Computed values

DFT-PBEsol run on Cs2SnCl6 [P-3m1], (10-10) surface, 6.2 Å film finished: E_surf = 0.11 J m⁻²
N12 run on LaInOSe2(100) [#129], film 8.2 angstroms in thickness (remark: doubtful: it includes the strain energy of another functional's geometry) finished: E_surf = 0.32 J m⁻²
DFT-HSE06 run on SrAgIn2Sn [I4mm], (100) surface, 9.2 Å film (remark: doubtful: it includes the strain energy of another functional's geometry) finished: E_surf = 0.62 J m⁻²
DFT-HSE06 run on La2BiS (lanthanum bismuth sulfide) [#166], (10-10) surface, film 7.6 angstroms in thickness (remark: doubtful: it includes the strain energy of another functional's geometry) finished: E_surf = 0.96 J m⁻²
MACE-MPA-0 (machine-learned potential) run on FeAs4 (iron arsenide) [#12], (110) surface, film 10.5 angstroms in thickness finished: E_surf = 1.09 J m⁻²
WC run on Ta4Mo3 intermetallic [#166], (0001) surface, film 19.6 angstroms in thickness (remark: doubtful: it includes the strain energy of another functional's geometry) finished: E_surf = 3.02 J m⁻²
vdW-DF run on Ba2InO3Cl [P4/nmm], (100) surface, 10.5 Å film (remark: doubtful: it includes the strain energy of another functional's geometry) finished: E_surf = 0.77 J m⁻²
DFT-r2SCAN run on Ti5O2 (titanium oxide) [#15], (001) surface, film 13.4 angstroms in thickness finished: E_surf = 2.23 J m⁻²
DFT-PBEsol run on WNi2 intermetallic [#191], (10-10) surface, film 10.5 angstroms in thickness finished: E_surf = 3.06 J m⁻²
rev-vdW-DF2 run on HfNb4N5 (hafnium niobium nitride) [#87], (100) surface, film 14.1 angstroms in thickness (remark: doubtful: it includes the strain energy of another functional's geometry) finished: E_surf = 2.08 J m⁻²
DFT-HSE06 run on FeZn2 [I41/amd], (001) surface, 21.8 Å film (remark: doubtful: it includes the strain energy of another functional's geometry) finished: E_surf = 1.56 J m⁻²
DFT-HSE06 run on ScPt2Zn intermetallic [#194], (11-20) surface, film 10.6 angstroms in thickness (remark: doubtful: it includes the strain energy of another functional's geometry) finished: E_surf = 1.47 J m⁻²
rev-vdW-DF2 run on Cu3Al [P3m1], (11-20) surface, 6.6 Å film (remark: doubtful: it includes the strain energy of another functional's geometry) finished: E_surf = 1.43 J m⁻²
DFT-r2SCAN run on MnFeNiGa intermetallic [#216], (110) surface, film 4.0 angstroms in thickness (remark: doubtful: it includes the strain energy of another functional's geometry) finished: E_surf = 1.58 J m⁻²
DFT (LDA) run on lead sulfide(010) [#11], film 8.0 angstroms in thickness (remark: doubtful: it includes the strain energy of another functional's geometry) finished: E_surf = 0.28 J m⁻²
DFT (LDA) run on VNi2Al intermetallic [#123], (110) surface, film 5.6 angstroms in thickness (remark: doubtful: it includes the strain energy of another functional's geometry) finished: E_surf = 2.45 J m⁻²
BEEF-vdW run on YCoSi (yttrium cobalt silicide) [#129], (100) surface, film 7.8 angstroms in thickness (remark: doubtful: it includes the strain energy of another functional's geometry) finished: E_surf = 1.65 J m⁻²
optPBE-vdW run on NbFeIrAl intermetallic [#216], (110) surface, film 4.3 angstroms in thickness (remark: doubtful: it includes the strain energy of another functional's geometry) finished: E_surf = 2.17 J m⁻²
DFT-HSE06 run on V8Ru intermetallic [#139], (110) surface, film 6.3 angstroms in thickness (remark: doubtful: it includes the strain energy of another functional's geometry) finished: E_surf = 3.08 J m⁻²
vdW-DF2 run on SnGe2Se2Te(110) [#36], film 11.4 angstroms in thickness (remark: doubtful: it includes the strain energy of another functional's geometry) finished: E_surf = 0.13 J m⁻²
DFT-r2SCAN run on Mg5Bi [P-62m], (10-10) surface, 9.6 Å film finished: E_surf = 0.74 J m⁻²
DFT-PBEsol run on AuSn [Pnma], (100) surface, 4.3 Å film finished: E_surf = 0.72 J m⁻²
DFT-r2SCAN run on Ni4Au3 intermetallic [#139], (100) surface, film 4.1 angstroms in thickness (remark: doubtful: it includes the strain energy of another functional's geometry) finished: E_surf = 1.51 J m⁻²
DFT-PBEsol run on YbFe4Ge2 (ytterbium iron germanide) [#136], (001) surface, film 9.4 angstroms in thickness finished: E_surf = 2.22 J m⁻²
DFT-PBEsol run on MgZr5Zn4 intermetallic [#123], (110) surface, film 9.4 angstroms in thickness finished: E_surf = 1.69 J m⁻²
DFT-PBEsol run on Sc2Zn intermetallic [#139], (100) surface, film 9.8 angstroms in thickness finished: E_surf = 1.45 J m⁻²
DFT-r2SCAN run on lithium sulfide(010) [#62], film 5.6 angstroms in thickness finished: E_surf = 0.62 J m⁻²
rigid-ion Morse (force field) run on nickel metasilicate(001) [#15], film 4.9 angstroms in thickness (remark: doubtful: the cells may differ in a second way, such as a distortion that only some of them made, so their differences needn't come from the stated change) finished: E_surf = 1.53 J m⁻²
vdW-DF3-opt2 run on BaAu2ZnIn intermetallic [#119], (100) surface, film 9.0 angstroms in thickness (remark: doubtful: it includes the strain energy of another functional's geometry) finished: E_surf = 0.80 J m⁻²
optB88-vdW run on PdAuAl4 [P4/mmm], (101) surface, 6.9 Å film (remark: doubtful: it includes the strain energy of another functional's geometry) finished: E_surf = 1.25 J m⁻²
DFT-r2SCAN run on La6SbBi5(010) [#12], film 6.9 angstroms in thickness finished: E_surf = 0.99 J m⁻²
DFT-HSE06 run on Zr5C4N(010) [#71], film 9.3 angstroms in thickness (remark: doubtful: it includes the strain energy of another functional's geometry) finished: E_surf = 1.71 J m⁻²